bare TiN(100) slab, reaction Ru(EtCp)2 → C14H17Ru* + H* (by C-H scission, on the surface's metal atoms; Ru(EtCp)2 = bis(ethylcyclopentadienyl)ruthenium) at a full inhibitor layer of (dimethylamino)dimethyl(octyl)silane (bound by SiMe2(nOct)(NMe2) → SiC12H28N* + ½ H2; 1.1 per nm²), 1.78 nm² cell, gas at 10 Pa / transition-state theory on optB88-vdW//r²SCAN+rVV10 (remark: not checked against measurements; its electronic state is in doubt; with estimated vibrations) / Arrhenius activation energy for reaction from the adsorbed state (250 °C): 1.62 eV / log10 k_fwd (k_fwd in s⁻¹, adsorbed reactant) at 250 °C: -2.1
amorphous SiO2 with 4.1 OH per nm², triisobutylaluminium adsorbed on a full inhibitor layer of (dimethylamino)trimethylsilane (bound by SiMe3(NMe2) + H* → SiC3H9* + C2H7N; 2.8 per nm²), less one molecule per cell,, 1.45 nm² cell, gas at 10 Pa / transition-state theory on HSE06-D3(BJ)//r²SCAN+rVV10 (remark: not checked against measurements; one patch of a glass that a learned potential made; the slab has a lower form; with estimated vibrations) / log10 θ_eq of the intact molecule at 250 °C, neglecting reactions: -6.5
aminated monoclinic HfO2(001), with 3.8 bridging NH2 and 3.8 bridging OH per nm², reaction C4H9S* + H* → BuSH at a full inhibitor layer of butanethiol (bound by BuSH + NH2* → C4H9S* + NH3; 3.8 per nm²), 1.06 nm² cell / transition-state theory on rev-vdW-DF2//r²SCAN+rVV10 (remark: r2SCAN+rVV10 missed its lab check on layers' densities and losses; a lower path may exist; the slab has a lower form) / Arrhenius E_a,fwd at 250 °C: 0.85 eV / base-10 logarithm of the forward rate constant in s⁻¹ at 250 °C: 5.4 / decadic logarithm of the reverse reaction rate constant, k in s⁻¹, at 250 °C: 8.2
clean tungsten (110) surface, reaction [C4H9S]* + Hf(MeCp)2Me2 → Me* + [C4H9S]Hf(MeCp)2Me (Hf(MeCp)2Me2 = dimethylbis(methylcyclopentadienyl)hafnium) at a full inhibitor layer of butanethiol (bound by BuSH → C4H9S* + ½ H2; 6.1 per nm²), less one molecule per cell,, 1.48 nm² cell, gas at 10 Pa / transition-state theory on rev-vdW-DF2//r²SCAN+rVV10 (remark: not checked against measurements; from a constrained structure, not a true saddle; the final products' energy is unknown; the reference layer relaxed to a lower form; with estimated vibrations) / common logarithm of the net per-site reaction rate in s⁻¹ at 150 °C, competition from other reactions ignored: -64.3 / common logarithm of the net per-site reaction rate in s⁻¹ at 250 °C, competition from other reactions ignored: -52.6 / common logarithm of the net per-site reaction rate in s⁻¹ at 350 °C, competition from other reactions ignored: -44.7
clean ruthenium (0001) surface, reaction Ru(tmm)(CO)3 → Ru(tmm)(CO)2* + CO* (Ru(tmm)(CO)3 = tricarbonyl(trimethylenemethane)ruthenium) at a full inhibitor layer of p-toluidine (bound by toluidine → C7H8N* + ½ H2; 1.9 per nm²), less one molecule per cell,, 1.57 nm² cell, gas at 10 Pa / transition-state theory on optB88-vdW//r²SCAN+rVV10 (remark: not checked against measurements; an unconfirmed saddle; the product can fall back, so it assumes a further step that takes 1 s; with estimated vibrations) / common logarithm of the net per-site reaction rate in s⁻¹ at 150 °C, competition from other reactions ignored: 2.5 / common logarithm of the net per-site reaction rate in s⁻¹ at 250 °C, competition from other reactions ignored: 2.0 / common logarithm of the net per-site reaction rate in s⁻¹ at 350 °C, competition from other reactions ignored: 1.7